Simulation summary

Al3AsBi2Ga3Sb3 (#8) by r²SCAN+D3(BJ) (remark: doubtful: it includes the strain energy of another functional's geometry) -> alloy formation enthalpy from the R3m parent compounds GaAlSbBi and GaAlSbAs -2.327 meV per atom